DFT results

Q: What does DFT (r2SCAN) give for MoPd2Au (space group R3m)?
A: The width of hyperbolic range is 0.00 eV and the mean interband ε2 from 800 to 2500 nm is 50.

Q: What does DFT (r2SCAN) give for Hf2In2C (space group R-3m)?
A: The reflectance (450 nm) is 52 %, the reflectance (550 nm) is 54 %, the reflectance (633 nm) is 56 % and the reflectance (650 nm) is 56 %.

Task: estimate the DFT (r2SCAN) result for Sc8PTe3S3 (space group R-3m).
Answer: electrons per atom (filled shells, Sc 3d) 2.0, band centre from the Fermi level (filled shells, Sc 3d) -2.68 eV, electrons per atom (filled shells, P 3p) 4.1, band centre from the Fermi level (filled shells, P 3p) -3.67 eV, electrons per atom (filled shells, Te 5s) 1.7 and band centre from the Fermi level (filled shells, Te 5s) -12.44 eV

Task: estimate the DFT (r2SCAN) result for IrCu2Al4 (space group Cmmm).
Answer: nearest neighbours (Cu–Al) 2.52 Å and nearest neighbours (Ir–Al) 2.53 Å

Q: What does r2SCAN+rVV10 give for CaLaAuSe3 (space group Cmcm)?
A: The band centre from the valence band top (filled shells, Se 4p) is -2.45 eV.

Task: estimate the r2SCAN+rVV10 result for C16H24N6O10 (space group P-1).
Answer: electron mass (at 2° from [110]) 5.4 m_e and electron mass (at 12° from [01−1]) 36 m_e

Task: estimate the DFT (r2SCAN) result for Li2AgCuS2 (space group Ibam).
Answer: nearest neighbours (Cu–S) 2.17 Å, nearest neighbours (Li–S) 2.42 Å and nearest neighbours (Ag–S) 2.66 Å

Task: estimate the DFT (r2SCAN) result for CaCu2Al2 (space group I4/mmm).
Answer: unscreened plasma energy of free electrons 6.64 eV, least unscreened plasma energy over polarisations 5.78 eV, lowest plasmon 12.89 eV, plasmonic quality −ε1/ε2 at 633 nm 0.71, sunlight absorbed by an opaque piece 27 % and daylight through a 10 nm film 32 %

Q: What does DFT (r2SCAN) give for Ni12Al3Sb (space group P4/mmm)?
A: The states at the Fermi level per eV per atom of its element (Ni 3d) is 0.60, the states at the Fermi level per eV per atom of its element (Al 3p) is 0.13, the states at the Fermi level per eV per atom of its element (Sb 5s) is 0.017 and the states at the Fermi level per eV per atom of its element (Sb 5p) is 0.14.

Task: estimate the r2SCAN shifted to the HSE06 gap with spin–orbit coupling result for Ca3BiSb (space group Pmmn).
Answer: computed onset above band gap 0.62 eV, onset of direct absorption at 10 per μm 1.73 eV, direct absorption at 589 nm 20 per μm and efficiency of an ideal solar cell 0.5 μm thick by direct absorption 16.5 %

Q: What does r2SCAN+U give for CaMoSiO5 (space group C2/c)?
A: The mean Bader charge (Ca) is 1.65 e, the mean Bader charge (Mo) is 2.41 e, the mean Bader charge (Si) is 3.31 e and the mean Bader charge (O) is -1.48 e.

Task: estimate the DFT (r2SCAN) result for Ca2Au7 (space group Cmcm).
Answer: absorption of a small sphere in water (400 to 700 nm) 26 μm²/μm³ and absorption of a small sphere in water (700 to 1350 nm) 4.6 μm²/μm³

Q: What does DFT (r2SCAN) give for LaRh3GaB (space group Cmcm)?
A: The energy of formation is -0.73 eV per atom.

Task: estimate the hybrid DFT (HSE06) result for Ca6NiN5 (space group P63/mcm).
Answer: computed band gap 1.41 eV

Q: What does DFT (r2SCAN) give for Hf3CuSi3 (space group C2/m) (remark: metallic, and in good metals electrons carry most of the heat)?
A: The bulk over shear modulus is 1.60, the longitudinal sound speed is 5.44 km/s, the transverse sound speed is 3.18 km/s, the mean sound speed is 3.53 km/s, the Debye temperature is 416 K and the minimum lattice thermal conductivity is 1.0 W/(m K).

Q: What does r2SCAN+rVV10 give for C7H7N2NdO8 (space group P-1)?
A: The mean Bader basin volume (Nd) is 15.7 Å³, the mean Bader basin volume (C) is 7.5 Å³, the mean Bader basin volume (O) is 15.7 Å³, the mean Bader basin volume (N) is 13.9 Å³ and the mean Bader basin volume (H) is 3.6 Å³.